Computed values

formula, symmetry, case, functional, remark, result
Hf3ZrO8, Amm2, -2% uniaxial strain along [001], r²SCAN, -, elastic strain energy 4.807 meV/atom; uniaxial stress (tension positive) -6.754 GPa
TiBiFe2O6, R3, applied [11-20]–[0001] shear of +1.12%, MACE-MPA-0 (machine-learned potential), not the ground state, elastic strain energy 0.101 meV/atom; shear stress component 0.249 GPa
NiPdRh4S8, F-43m, "biaxially strained by +2.4% in the (001) plane, cell otherwise fixed", PET-OMat-S (machine-learned potential), -, elastic strain energy 14.41 meV/atom; mean in-plane normal stress in the tension-positive convention 5.427 GPa
InBP2, P-4m2, +3% biaxial strain in the (001) plane, LAK, -, elastic strain energy 16.42 meV/atom; mean in-plane normal stress in the tension-positive convention 4.715 GPa
Co3Cu2, Immm, +0.8% uniaxial strain parallel to [100], MEAM (force field), -, elastic strain energy 0.461 meV/atom; uniaxial stress (tension positive) 1.580 GPa
HfSSe, P21/m, +0.8% uniaxial strain parallel to [001], r²SCAN+rVV10, -, elastic strain energy 0.587 meV/atom; uniaxial stress (tension positive) 1.042 GPa
CoAuIn2, Cmmm, "biaxially strained by +3% in the (100) plane, cell otherwise fixed", PBE, -, elastic strain energy 17.42 meV/atom; mean in-plane normal stress in the tension-positive convention 4.411 GPa
MgScGaSnN4, Pm, +3.6% biaxial strain in the (100) plane, PBEsol, -, elastic strain energy 22.99 meV/atom; mean in-plane normal stress in the tension-positive convention 7.079 GPa
ZrTiSe4, P2/m, +1.5% biaxial strain in the (100) plane, LDA, -, elastic strain energy 4.155 meV/atom; mean in-plane normal stress in the tension-positive convention 2.016 GPa
Hf4Sn2SiGeO16, P-4m2, -1% uniaxial strain along [100], PBEsol, "doubtful: the cells may differ in a second way, such as a distortion that only some of them made, so their differences needn't come from the stated change", elastic strain energy -0.039 meV/atom; uniaxial stress (tension positive) -1.633 GPa
CoPd2Ni3, C2, "-3% strain along the [001] axis, no transverse cell relaxation", EAM (force field), -, elastic strain energy 8.024 meV/atom; uniaxial stress (tension positive) -7.134 GPa
CuPt-type In0.5Ga0.5As, -, +1% isotropic strain within the (0001) plane, PBE, -, elastic strain energy 1.882 meV/atom; mean in-plane normal stress in the tension-positive convention 1.112 GPa
4H-SiC, -, -1.5% isotropic strain within the (0001) plane, Vashishta (force field), -, elastic strain energy 6.866 meV/atom; mean in-plane normal stress in the tension-positive convention -7.335 GPa
CsTlCl3, Fm-3m, "-3% biaxial strain in the (001) plane, other dimensions held", PBEsol, -, elastic strain energy 12.94 meV/atom; mean in-plane normal stress in the tension-positive convention -2.007 GPa
Mg3Y2As4, P-43m, +1.5% isotropic strain within the (001) plane, MACE-MPA-0 (machine-learned potential), -, elastic strain energy 3.251 meV/atom; mean in-plane normal stress in the tension-positive convention 1.174 GPa
FeNiP2Br2, Pm, -1.2% isotropic strain within the (001) plane, PET-OMat-S (machine-learned potential), doubtful: it relaxed to a cell whose proportions differ from the given one's by over 8%, elastic strain energy 1.477 meV/atom; mean in-plane normal stress in the tension-positive convention -1.080 GPa
ordered In0.5Ga0.5As0.5Sb0.5, Pmm2, -0.75% uniaxial strain parallel to [010], PBEsol, -, elastic strain energy 0.422 meV/atom; uniaxial stress (tension positive) -0.594 GPa
rock-salt LiCl, Fm-3m, -1% biaxial strain in the (001) plane, PBEsol, -, elastic strain energy 0.745 meV/atom; mean in-plane normal stress in the tension-positive convention -0.754 GPa
ordered Sn0.5GeSi1.5N4, Pm, -1% uniaxial strain parallel to [100], PBEsol, -, elastic strain energy 0.734 meV/atom; uniaxial stress (tension positive) -1.823 GPa
CsKNO8I, I-4m2, +2.4% uniaxial strain parallel to [110], PET-MAD-S 1.6 (machine-learned potential), -, elastic strain energy 0.623 meV/atom; uniaxial stress (tension positive) 0.387 GPa
YSc2InN4, I-4m2, -1% uniaxial strain parallel to [001], MACE-MPA-0 (machine-learned potential), -, elastic strain energy 1.030 meV/atom; uniaxial stress (tension positive) -2.639 GPa
TiO2-II, -, "+2% strain along the [010] axis, no transverse cell relaxation", PET-MAD-S 1.6 (machine-learned potential), -, elastic strain energy 3.464 meV/atom; uniaxial stress (tension positive) 5.365 GPa
Co2Ni3Si10, Immm, -2% biaxial strain in the (001) plane, PET-OMat-S (machine-learned potential), -, elastic strain energy 7.864 meV/atom; mean in-plane normal stress in the tension-positive convention -5.190 GPa
ordered Tl3Si0.5Ge0.5F7, Cmmm, -1.2% isotropic strain within the (100) plane, PBEsol, -, elastic strain energy 1.348 meV/atom; mean in-plane normal stress in the tension-positive convention -0.828 GPa